Relaxed structures from a DFT study of these cases:
- bis(ethylcyclopentadienyl)ruthenium adsorbed on a full inhibitor layer of 3-hexyne (bound by hexyne + H* → C6H11*; 2.8 per nm²) on Cu2O(100) with 5.6 bridging OH per nm² (a model of copper's native oxide)
- the reaction Ru(EtCp)2 → C14H17Ru* + H* (by C-H scission, and then H2O leaves to the gas; Ru(EtCp)2 = bis(ethylcyclopentadienyl)ruthenium) at a full inhibitor layer of 3-hexyne (bound by hexyne + H* → C6H11*; 2.8 per nm²) on Cu2O(100) with 5.6 bridging OH per nm² (a model of copper's native oxide)
- the reaction O-[C6H11]* + Ru(EtCp)2 → O-Ru(EtCp)* + [C6H11]EtCp (Ru(EtCp)2 = bis(ethylcyclopentadienyl)ruthenium) at a full inhibitor layer of 3-hexyne (bound by hexyne + H* → C6H11*; 2.8 per nm²) on Cu2O(100) with 5.6 bridging OH per nm² (a model of copper's native oxide)
- bis(ethylcyclopentadienyl)ruthenium adsorbed on a full inhibitor layer of 3-hexyne (bound by hexyne + H* → C6H11*; 2.8 per nm²), less one molecule per cell, on Cu2O(100) with 5.6 bridging OH per nm² (a model of copper's native oxide)
- the reaction Ru(EtCp)2 → C14H17Ru* + H* (by C-H scission, and then H2O leaves to the gas; Ru(EtCp)2 = bis(ethylcyclopentadienyl)ruthenium) at a full inhibitor layer of 3-hexyne (bound by hexyne + H* → C6H11*; 2.8 per nm²), less one molecule per cell, on Cu2O(100) with 5.6 bridging OH per nm² (a model of copper's native oxide)
- the reaction O-[C6H11]* + Ru(EtCp)2 → O-Ru(EtCp)* + [C6H11]EtCp (Ru(EtCp)2 = bis(ethylcyclopentadienyl)ruthenium) at a full inhibitor layer of 3-hexyne (bound by hexyne + H* → C6H11*; 2.8 per nm²), less one molecule per cell, on Cu2O(100) with 5.6 bridging OH per nm² (a model of copper's native oxide)

They can include metastable forms and reference structures, such as a clean host or a free molecule. Learned potentials proposed many of the starting structures, and made any amorphous part.

A slab (C32Cu64H64O40Ru), relaxed in r2SCAN+rVV10 with the first 56 atoms held:
201
Lattice="11.9648 0 0 0 11.9648 0 0 0 30" pbc="T T F"
H 2.984 0.804 6.008
H 8.967 0.816 6.012
H 5.975 3.802 6.002
H 11.955 3.81 6.005
H 2.991 6.791 6.003
H 8.97 6.787 6
H 5.982 9.79 6.003
H 11.963 9.783 6.015
O 5.976 2.989 6.521
O 11.957 2.994 6.521
O 2.989 5.976 6.522
O 8.971 5.975 6.521
O 5.98 8.975 6.521
O 11.962 8.967 6.53
O 2.984 11.954 6.526
O 8.966 11.963 6.525
Cu 1.565 0.014 7.71
Cu 4.402 0.014 7.711
Cu 7.549 0.019 7.712
Cu 10.384 0.017 7.71
Cu 1.411 3.013 7.706
Cu 4.558 3.011 7.706
Cu 7.394 3.013 7.707
Cu 10.54 3.014 7.707
Cu 1.57 6.001 7.707
Cu 4.406 5.999 7.709
Cu 7.552 5.999 7.706
Cu 10.388 6.001 7.708
Cu 1.416 8.988 7.714
Cu 4.563 8.997 7.707
Cu 7.397 8.995 7.708
Cu 10.542 8.988 7.713
O 5.975 0.001 8.656
O 2.984 2.989 8.651
O 8.967 2.991 8.653
O 5.98 5.982 8.652
O 11.962 5.983 8.652
O 2.992 8.972 8.655
O 8.968 8.971 8.656
O 11.957 11.963 8.655
Cu 2.983 1.487 9.713
Cu 5.978 1.505 9.71
Cu 8.969 1.488 9.714
Cu 11.959 1.503 9.708
Cu 2.985 4.491 9.708
Cu 5.98 4.481 9.716
Cu 8.97 4.493 9.71
Cu 11.96 4.482 9.714
Cu 2.989 7.469 9.715
Cu 5.978 7.486 9.708
Cu 8.969 7.469 9.718
Cu 11.961 7.485 9.71
Cu 2.986 10.476 9.71
Cu 5.977 10.463 9.717
Cu 8.969 10.476 9.71
Cu 11.958 10.46 9.715
O 6.022 2.985 10.775
O 11.764 2.987 10.768
O 3.062 5.985 10.787
O 8.997 5.979 10.8
O 0.047 8.973 10.801
O 5.973 8.968 10.801
O 2.975 11.962 10.81
O 8.994 11.96 10.778
Cu 1.353 3.039 11.73
Cu 4.464 2.982 11.737
Cu 1.557 5.998 11.835
Cu 10.532 5.983 11.812
Cu 7.505 8.844 11.825
Cu 4.496 11.9 11.833
Cu 7.484 11.93 11.821
Cu 1.503 0.03 11.908
Cu 7.447 3.058 11.93
Cu 10.324 3.094 11.927
Cu 7.496 5.939 11.857
Cu 4.527 5.973 11.906
Cu 10.527 8.877 11.886
Cu 1.521 8.997 11.91
Cu 4.501 8.985 11.915
Cu 10.483 11.938 11.855
O 2.912 3.14 12.686
O 11.958 0.01 12.947
O 0.058 5.939 12.892
O 9.002 8.72 12.905
O 5.995 11.889 12.895
O 6.032 5.851 12.965
O 3.007 9.026 12.996
O 8.875 3.209 13.056
Cu 8.991 1.417 13.641
Cu 5.72 1.545 13.727
Cu 8.949 10.363 13.734
Cu 11.616 1.616 13.818
Cu 11.949 4.335 13.8
Cu 2.889 4.645 13.773
Cu 0.109 7.527 13.827
Cu 6.194 10.288 13.791
Cu 5.632 4.287 13.858
Cu 9.167 7.179 13.908
Cu 2.938 7.45 13.938
Cu 6.251 7.404 13.892
Cu 11.922 10.397 13.875
Cu 2.321 2.045 14.017
Cu 3.098 10.47 14.175
Cu 8.021 3.393 14.724
O 8.944 11.896 14.77
O 5.003 2.841 14.851
H 10.125 5.131 14.924
O 11.359 3.055 15.005
O 6.539 8.875 14.954
O 0.115 8.956 15.024
H 4.031 0.547 15.094
O 2.802 5.984 15.078
O 9.51 5.835 15.216
H 8.141 11.963 15.304
O 1.636 1.185 15.492
C 3.509 11.707 15.634
H 5.519 2.834 15.676
H 0.028 2.901 15.719
H 8.789 5.336 15.669
H 5.957 8.877 15.722
C 2.226 0.196 16.049
H 10.218 10.463 15.967
H 4.442 7.621 16.064
C 11.436 8.795 16.23
H 5.331 10.727 16.153
H 3.39 3.701 16.303
H 1.032 4.634 16.346
C 3.477 5.815 16.262
H 0.305 6.856 16.367
C 7.577 3.198 16.522
C 10.49 9.651 16.64
C 4.327 6.75 16.712
H 0.797 10.769 16.704
C 4.41 11.035 16.662
H 9.127 1.653 17.031
C 3.103 4.537 16.953
C 0.064 7.688 17.041
H 3.951 10.119 17.044
H 5.799 4.449 17.069
H 2.063 8.538 17.057
H 7.932 8.773 17.224
C 1.46 11.511 17.163
H 11.836 1.013 17.347
C 8.243 2.203 17.332
C 1.611 4.444 17.254
H 7.928 10.53 17.272
H 5.327 0.878 17.421
C 6.49 3.669 17.352
H 9.02 6.789 17.537
H 1.352 3.451 17.63
H 10.965 4.922 17.592
C 4.794 0.006 17.805
H 6.162 6.583 17.79
H 11.308 7.318 17.766
C 1.331 8.141 17.765
C 8.265 9.635 17.806
H 2.138 10.952 17.806
H 3.677 4.428 17.874
C 0.615 0.519 17.975
H 1.303 5.179 17.999
C 5.097 6.759 17.996
C 9.787 9.637 17.96
H 5.376 8.905 18.199
H 3.911 0.369 18.339
C 9.192 6.078 18.33
H 1.804 7.309 18.288
H 1.235 1.287 18.443
Ru 8.324 4.08 18.434
C 10.235 5.098 18.367
H 1.095 8.918 18.496
H 10.07 10.529 18.537
H 5.445 11.474 18.53
C 7.578 2.041 18.59
C 6.48 2.961 18.599
H 4.788 5.928 18.635
H 10.095 8.777 18.561
C 4.969 8.07 18.772
H 7.768 9.615 18.779
H 0.086 11.95 18.767
H 3.927 8.3 19.003
H 11.415 2.734 19.209
H 7.558 0.056 19.33
H 5.768 3.092 19.402
C 8.44 5.965 19.537
H 9.036 0.931 19.644
C 7.946 1.035 19.635
C 10.137 4.377 19.6
H 5.524 8.023 19.712
H 7.588 6.568 19.814
C 11.058 3.3 20.074
H 0.872 4.534 20.262
C 9.022 4.919 20.317
H 10.496 2.596 20.695
C 0.283 3.843 20.868
C 7.437 1.361 21.032
H 6.346 1.38 21.059
H 0.938 3.033 21.194
H 8.685 4.593 21.29
H 7.796 2.339 21.355
H 7.772 0.614 21.754
H 11.909 4.384 21.754

A slab (C32Cu64H64O40Ru), relaxed in r2SCAN+rVV10 with the first 56 atoms held:
201
Lattice="11.9648 0 0 0 11.9648 0 0 0 30" pbc="T T F"
H 2.984 0.804 6.008
H 8.967 0.816 6.012
H 5.975 3.802 6.002
H 11.955 3.81 6.005
H 2.991 6.791 6.003
H 8.97 6.787 6
H 5.982 9.79 6.003
H 11.963 9.783 6.015
O 5.976 2.989 6.521
O 11.957 2.994 6.521
O 2.989 5.976 6.522
O 8.971 5.975 6.521
O 5.98 8.975 6.521
O 11.962 8.967 6.53
O 2.984 11.954 6.526
O 8.966 11.963 6.525
Cu 1.565 0.014 7.71
Cu 4.402 0.014 7.711
Cu 7.549 0.019 7.712
Cu 10.384 0.017 7.71
Cu 1.411 3.013 7.706
Cu 4.558 3.011 7.706
Cu 7.394 3.013 7.707
Cu 10.54 3.014 7.707
Cu 1.57 6.001 7.707
Cu 4.406 5.999 7.709
Cu 7.552 5.999 7.706
Cu 10.388 6.001 7.708
Cu 1.416 8.988 7.714
Cu 4.563 8.997 7.707
Cu 7.397 8.995 7.708
Cu 10.542 8.988 7.713
O 5.975 0.001 8.656
O 2.984 2.989 8.651
O 8.967 2.991 8.653
O 5.98 5.982 8.652
O 11.962 5.983 8.652
O 2.992 8.972 8.655
O 8.968 8.971 8.656
O 11.957 11.963 8.655
Cu 2.983 1.487 9.713
Cu 5.978 1.505 9.71
Cu 8.969 1.488 9.714
Cu 11.959 1.503 9.708
Cu 2.985 4.491 9.708
Cu 5.98 4.481 9.716
Cu 8.97 4.493 9.71
Cu 11.96 4.482 9.714
Cu 2.989 7.469 9.715
Cu 5.978 7.486 9.708
Cu 8.969 7.469 9.718
Cu 11.961 7.485 9.71
Cu 2.986 10.476 9.71
Cu 5.977 10.463 9.717
Cu 8.969 10.476 9.71
Cu 11.958 10.46 9.715
O 6.01 2.986 10.782
O 11.894 2.987 10.781
O 2.986 5.984 10.793
O 8.995 5.98 10.805
O 0.071 8.971 10.795
O 5.935 8.968 10.799
O 2.954 11.963 10.804
O 8.968 11.962 10.771
Cu 1.454 3.027 11.797
Cu 4.494 2.972 11.812
Cu 7.476 5.957 11.835
Cu 10.508 5.956 11.846
Cu 7.475 8.862 11.811
Cu 4.459 11.917 11.842
Cu 7.449 11.918 11.795
Cu 10.456 11.955 11.838
Cu 1.463 0.044 11.868
Cu 7.471 3.072 11.896
Cu 10.435 3.077 11.901
Cu 1.515 5.938 11.888
Cu 4.465 5.976 11.883
Cu 10.536 8.876 11.854
Cu 1.513 9.025 11.938
Cu 4.462 8.986 11.917
O 2.975 3.084 12.825
O 11.93 0.01 12.918
O 0.016 5.868 12.946
O 5.987 5.885 12.909
O 8.998 8.768 12.851
O 5.968 11.878 12.874
O 8.951 3.197 12.968
O 2.99 9.069 13.032
Cu 8.895 1.447 13.645
Cu 5.948 1.533 13.745
Cu 8.897 10.401 13.704
Cu 2.964 4.62 13.846
Cu 0.021 7.483 13.816
Cu 6.114 10.282 13.796
Cu 11.834 10.382 13.812
Cu 11.647 1.577 13.86
Cu 5.818 4.319 13.853
Cu 11.824 4.339 13.947
Cu 6.169 7.423 13.869
Cu 2.946 7.473 13.939
Cu 2.41 1.831 14.018
Cu 8.953 7.434 14.117
Cu 3.455 10.421 14.236
Cu 8.595 3.688 14.728
O 8.828 11.923 14.76
O 5.53 2.86 14.954
O 6.46 8.874 14.96
O 11.957 8.941 14.975
O 11.454 2.953 15.106
O 2.897 6.011 15.092
H 4.306 0.58 15.203
H 8.011 11.959 15.275
O 1.783 0.784 15.386
H 6.187 2.919 15.667
H 8.682 5.466 15.747
O 8.882 6.452 15.729
H 5.869 8.853 15.721
C 3.876 11.664 15.697
H 0.174 2.824 15.775
H 10.316 10.688 15.957
C 2.497 11.853 15.973
H 3.949 3.848 16.202
H 11.759 6.775 16.248
H 4.104 7.93 16.184
C 11.265 8.842 16.152
C 3.598 5.934 16.265
H 9.663 6.547 16.292
H 1.426 4.363 16.382
H 1.1 10.359 16.448
H 5.801 11.031 16.356
C 8.128 3.587 16.531
C 10.461 9.818 16.593
C 4.221 7.012 16.768
C 4.786 11.083 16.767
H 9.389 1.771 16.949
C 3.52 4.579 16.899
C 11.614 7.619 16.941
H 4.511 10.049 17.004
C 1.756 11.039 16.994
H 6.457 4.988 17.055
H 1.773 8.003 17.135
H 7.766 10.164 17.071
C 8.559 2.401 17.246
C 2.085 4.172 17.235
H 0.142 0.472 17.346
C 7.02 4.098 17.306
H 8.133 8.472 17.329
H 2.038 3.107 17.479
H 10.789 7.377 17.611
H 2.45 10.417 17.561
H 4.135 4.549 17.799
C 0.915 7.795 17.774
C 8.256 9.47 17.757
H 5.183 0.953 17.852
H 5.932 7.618 17.877
C 9.738 9.822 17.905
C 0.901 11.9 17.918
C 4.809 11.91 18.05
H 1.7 4.734 18.087
H 11.306 5.302 18.072
C 4.967 7.126 18.061
H 1.136 6.89 18.341
H 9.82 10.821 18.348
C 7.718 2.165 18.384
C 6.755 3.228 18.415
H 3.808 0.039 18.478
H 1.505 0.671 18.456
H 5.218 6.137 18.451
H 0.797 8.62 18.481
H 0.008 2.738 18.609
Ru 8.739 4.047 18.643
H 10.211 9.141 18.619
H 7.734 9.509 18.719
H 0.391 11.275 18.653
H 7.531 0.094 18.813
H 3.928 8.901 18.794
H 5.45 11.449 18.804
C 10.616 5.122 18.882
H 9.249 6.921 18.898
C 4.216 7.907 19.144
H 5.977 3.355 19.154
C 7.843 1.009 19.33
C 9.541 5.967 19.311
H 3.302 7.385 19.434
H 8.902 0.868 19.568
C 11.627 2.839 19.64
C 10.631 3.951 19.706
H 11.136 1.894 19.894
H 4.836 8.034 20.034
H 1.357 4.005 20.341
H 5.969 1.223 20.404
C 8.891 5.323 20.407
H 1.582 2.258 20.485
C 7.039 1.165 20.613
C 0.852 3.066 20.574
C 9.565 4.087 20.65
H 8.04 5.705 20.95
H 7.323 2.078 21.139
H 7.2 0.318 21.282
H 9.318 3.367 21.417
H 0.526 3.115 21.614

A slab (C18Cu64H46O40), relaxed in r2SCAN+rVV10 with the first 56 atoms held:
168
Lattice="11.9648 0 0 0 11.9648 0 0 0 27.5" pbc="T T F"
H 2.984 0.804 6.008
H 8.967 0.816 6.012
H 5.975 3.802 6.002
H 11.955 3.81 6.005
H 2.991 6.791 6.003
H 8.97 6.787 6
H 5.982 9.79 6.003
H 11.963 9.783 6.015
O 5.976 2.989 6.521
O 11.957 2.994 6.521
O 2.989 5.976 6.522
O 8.971 5.975 6.521
O 5.98 8.975 6.521
O 11.962 8.967 6.53
O 2.984 11.954 6.526
O 8.966 11.963 6.525
Cu 1.565 0.014 7.71
Cu 4.402 0.014 7.711
Cu 7.549 0.019 7.711
Cu 10.384 0.017 7.71
Cu 1.411 3.013 7.706
Cu 4.558 3.011 7.706
Cu 7.394 3.013 7.707
Cu 10.54 3.014 7.707
Cu 1.57 6.001 7.706
Cu 4.406 5.999 7.708
Cu 7.552 5.999 7.706
Cu 10.388 6.001 7.708
Cu 1.416 8.988 7.714
Cu 4.563 8.997 7.706
Cu 7.397 8.995 7.708
Cu 10.542 8.988 7.713
O 5.975 0.001 8.656
O 2.984 2.989 8.651
O 8.967 2.991 8.653
O 5.98 5.982 8.652
O 11.962 5.983 8.652
O 2.992 8.972 8.655
O 8.968 8.971 8.656
O 11.957 11.963 8.655
Cu 2.983 1.487 9.713
Cu 5.978 1.505 9.71
Cu 8.969 1.488 9.714
Cu 11.959 1.503 9.708
Cu 2.985 4.491 9.708
Cu 5.98 4.481 9.716
Cu 8.97 4.493 9.71
Cu 11.96 4.482 9.714
Cu 2.989 7.469 9.715
Cu 5.978 7.486 9.708
Cu 8.969 7.469 9.718
Cu 11.961 7.485 9.71
Cu 2.986 10.476 9.71
Cu 5.977 10.463 9.717
Cu 8.969 10.476 9.71
Cu 11.958 10.46 9.715
O 0.055 2.99 10.782
O 5.966 2.992 10.789
O 2.957 5.98 10.784
O 8.929 5.979 10.795
O 0.1 8.969 10.794
O 5.946 8.968 10.796
O 2.962 11.96 10.803
O 8.938 11.962 10.779
Cu 7.429 0.019 11.824
Cu 7.486 3.012 11.829
Cu 10.515 3.005 11.832
Cu 7.495 8.947 11.801
Cu 10.557 8.948 11.844
Cu 10.436 11.941 11.834
Cu 1.456 0.007 11.854
Cu 4.456 0.013 11.862
Cu 4.511 2.938 11.908
Cu 1.543 2.955 11.865
Cu 1.471 5.945 11.858
Cu 4.4 5.958 11.909
Cu 7.413 5.952 11.85
Cu 10.436 5.959 11.853
Cu 4.486 8.999 11.926
Cu 1.531 9.049 11.956
O 9.018 8.93 12.841
O 5.951 0.059 12.914
O 9.005 3.039 12.871
O 5.91 5.923 12.936
O 11.94 5.912 12.913
O 11.919 11.94 12.907
O 3.022 2.913 12.973
O 3.018 9.079 13.044
Cu 8.951 1.451 13.795
Cu 6.199 1.642 13.829
Cu 11.749 1.558 13.85
Cu 2.765 4.532 13.817
Cu 8.985 7.378 13.83
Cu 6.207 7.505 13.813
Cu 11.943 7.516 13.818
Cu 6.212 10.384 13.75
Cu 8.934 10.507 13.791
Cu 6.133 4.39 13.918
Cu 11.88 4.358 13.897
Cu 8.964 4.586 13.859
Cu 2.831 7.441 13.854
Cu 11.849 10.388 13.883
Cu 2.457 1.469 13.966
Cu 3.687 10.328 14.265
O 8.737 0.004 14.919
O 6.572 8.95 14.904
O 2.606 5.978 14.985
O 11.905 8.929 15.033
H 4.442 0.563 15.104
O 6.292 2.987 15.113
O 11.675 2.951 15.083
O 8.975 5.988 15.057
O 1.918 0.271 15.271
H 7.187 2.973 15.478
H 8.147 6.019 15.553
H 9.415 11.934 15.604
H 0.48 2.859 15.658
H 5.963 9.01 15.651
C 4.186 11.623 15.676
H 3.547 3.111 15.836
H 4.48 7.487 15.798
C 2.795 11.516 15.914
H 11.243 6.716 16.023
C 3.256 5.867 16.187
C 11.197 8.837 16.199
H 6.212 11.189 16.203
H 10.873 10.882 16.295
C 4.224 6.725 16.538
H 1.48 9.972 16.511
C 5.241 11.274 16.704
H 1.68 4.601 16.761
C 11.203 7.469 16.818
C 10.683 9.927 16.788
C 3.506 3.435 16.882
H 6.937 7.181 16.873
C 2.731 4.743 17.037
C 2.211 10.632 16.982
H 6.625 5.443 17.064
H 4.54 3.55 17.21
H 1.37 7.429 17.234
H 7.985 9.625 17.207
H 5.042 10.297 17.164
H 5.586 1.346 17.33
H 10.263 7.292 17.344
H 2.985 10.003 17.424
H 3.043 2.632 17.46
C 6.511 6.424 17.539
H 8.341 11.317 17.525
H 0.726 0.112 17.61
C 5.356 0.381 17.787
C 5.026 6.708 17.798
C 0.425 7.294 17.766
C 8.462 10.305 17.917
H 2.737 5.046 18.086
C 9.94 9.949 18.085
C 1.507 11.461 18.059
H 0.426 6.295 18.207
H 4.419 0.488 18.339
H 4.942 7.676 18.312
H 6.148 0.142 18.5
H 4.632 5.96 18.491
H 7.091 6.43 18.464
H 2.206 0.156 18.577
H 0.386 8.026 18.576
H 10.023 8.977 18.577
H 10.408 10.671 18.764
H 1.043 10.807 18.797
H 7.929 10.251 18.87

A slab (C32Cu64H64O40Ru), relaxed in r2SCAN+rVV10 with the first 56 atoms held:
201
Lattice="11.9648 0 0 0 11.9648 0 0 0 30" pbc="T T F"
H 2.984 0.804 6.008
H 8.967 0.816 6.012
H 5.975 3.802 6.002
H 11.955 3.81 6.005
H 2.991 6.791 6.003
H 8.97 6.787 6
H 5.982 9.79 6.003
H 11.963 9.783 6.015
O 5.976 2.989 6.521
O 11.957 2.994 6.521
O 2.989 5.976 6.522
O 8.971 5.975 6.521
O 5.98 8.975 6.521
O 11.962 8.967 6.53
O 2.984 11.954 6.526
O 8.966 11.963 6.525
Cu 1.565 0.014 7.71
Cu 4.402 0.014 7.711
Cu 7.549 0.019 7.712
Cu 10.384 0.017 7.71
Cu 1.411 3.013 7.706
Cu 4.558 3.011 7.706
Cu 7.394 3.013 7.707
Cu 10.54 3.014 7.707
Cu 1.57 6.001 7.707
Cu 4.406 5.999 7.709
Cu 7.552 5.999 7.706
Cu 10.388 6.001 7.708
Cu 1.416 8.988 7.714
Cu 4.563 8.997 7.707
Cu 7.397 8.995 7.708
Cu 10.542 8.988 7.713
O 5.975 0.001 8.656
O 2.984 2.989 8.651
O 8.967 2.991 8.653
O 5.98 5.982 8.652
O 11.962 5.983 8.652
O 2.992 8.972 8.655
O 8.968 8.971 8.656
O 11.957 11.963 8.655
Cu 2.983 1.487 9.713
Cu 5.978 1.505 9.71
Cu 8.969 1.488 9.714
Cu 11.959 1.503 9.708
Cu 2.985 4.491 9.708
Cu 5.98 4.481 9.716
Cu 8.97 4.493 9.71
Cu 11.96 4.482 9.714
Cu 2.989 7.469 9.715
Cu 5.978 7.486 9.708
Cu 8.969 7.469 9.718
Cu 11.961 7.485 9.71
Cu 2.986 10.476 9.71
Cu 5.977 10.463 9.717
Cu 8.969 10.476 9.71
Cu 11.958 10.46 9.715
O 0.122 2.996 10.786
O 5.843 2.991 10.79
O 2.844 5.977 10.792
O 9.051 5.975 10.793
O 0.169 8.972 10.798
O 5.884 8.971 10.787
O 2.998 11.959 10.788
O 8.925 11.962 10.77
Cu 10.52 2.996 11.739
Cu 7.489 8.943 11.694
Cu 1.491 0.001 11.812
Cu 7.403 0.031 11.8
Cu 7.413 2.978 11.754
Cu 4.346 5.936 11.842
Cu 7.471 5.917 11.757
Cu 10.594 8.961 11.799
Cu 10.453 11.931 11.784
Cu 4.457 0.017 11.879
Cu 10.531 6.039 11.914
Cu 1.544 3.013 11.963
Cu 4.418 2.964 11.973
Cu 1.451 6.041 12.003
Cu 4.447 8.901 11.952
Cu 1.565 8.97 12.011
O 8.976 2.944 12.729
O 9.013 8.888 12.724
O 5.919 5.898 12.776
O 11.954 11.95 12.838
O 5.945 0.086 12.924
O 2.978 2.958 13.126
O 11.95 6.158 13.114
O 3.024 8.884 13.135
Cu 6.238 7.522 13.596
Cu 8.918 10.507 13.626
Cu 8.924 1.393 13.728
Cu 11.675 1.57 13.741
Cu 8.901 4.481 13.732
Cu 8.922 7.268 13.656
Cu 6.256 10.402 13.708
Cu 6.186 1.67 13.831
Cu 6.081 4.332 13.751
Cu 11.67 4.514 13.885
Cu 11.753 10.451 13.876
Cu 2.415 1.392 13.954
Cu 2.999 4.579 14.045
Cu 3.034 7.319 14.118
Cu 11.627 7.7 14.087
Cu 3.795 10.198 14.228
O 6.764 8.915 14.711
O 8.725 11.907 14.848
O 11.273 2.991 14.865
O 8.861 5.874 14.935
H 4.419 0.517 15.039
O 1.922 0.008 15.118
O 6.308 3.041 15.087
O 11.479 9.187 15.222
O 2.879 5.927 15.262
H 7.238 3.062 15.357
H 8.015 5.915 15.399
H 5.773 6.128 15.399
H 9.02 8.369 15.504
H 9.462 11.777 15.471
H 6.37 8.885 15.588
C 4.223 11.568 15.617
H 11.821 2.92 15.655
H 1.717 3.579 15.701
C 2.84 11.308 15.779
C 10.594 9.515 16.215
H 6.231 11.088 16.224
H 0.404 5.433 16.262
C 9.593 8.433 16.442
H 1.418 9.857 16.394
C 5.607 6.296 16.457
H 10.148 7.491 16.492
H 4.881 8.412 16.523
H 11.516 11.352 16.497
H 1.249 1.353 16.715
H 3.069 3.064 16.679
C 2.021 3.379 16.737
C 5.265 11.326 16.687
H 1.841 7.519 16.829
C 2.329 10.31 16.794
C 10.698 10.712 16.832
H 5.783 1.446 16.946
H 3.063 9.508 16.904
C 5.129 7.495 17.041
H 10.424 3.896 17.249
Ru 3.657 5.938 17.193
H 9.941 1.355 17.263
C 1.199 2.247 17.337
H 5.956 4.248 17.311
C 0.717 5.585 17.313
H 4.99 10.47 17.311
H 7.858 9.3 17.425
H 0.153 2.525 17.454
C 1.919 4.647 17.547
C 5.639 5.269 17.467
C 1.097 7.038 17.453
C 5.463 0.602 17.563
H 8.042 7.566 17.636
C 8.592 8.509 17.582
H 8.771 11.123 17.708
C 9.829 11.258 17.941
H 4.534 0.891 18.061
H 1.219 11.624 18.128
C 10.078 0.776 18.182
C 11.451 5.476 18.197
C 2.051 10.925 18.169
H 6.225 0.427 18.328
H 1.567 2.002 18.338
C 10.549 4.29 18.266
H 8.663 5.356 18.276
C 0.254 7.644 18.317
C 4.861 7.239 18.442
H 11.097 0.947 18.532
H 0.242 8.696 18.569
H 9.062 8.673 18.552
H 2.924 11.454 18.556
C 2.685 4.703 18.724
C 5.236 5.889 18.695
H 11.017 3.481 18.84
H 8.553 3.68 18.828
C 11.23 6.684 18.766
H 9.394 1.172 18.935
H 3.336 3.836 18.86
C 9.172 4.579 18.851
H 1.791 10.142 18.883
H 10.002 10.722 18.883
H 3.725 8.944 18.986
H 6.16 9.561 19.187
H 10.394 6.927 19.407
C 4.437 8.256 19.446
H 5.155 5.394 19.651
H 9.236 4.914 19.889
H 1.704 6.239 19.864
C 2.287 5.335 20.031
C 5.635 9.04 19.99
H 3.91 7.763 20.266
H 0.567 4.055 20.382
H 6.351 8.371 20.472
H 3.181 5.63 20.589
H 5.311 9.782 20.721
C 1.491 4.344 20.884
H 2.069 3.435 21.073
H 1.229 4.782 21.85
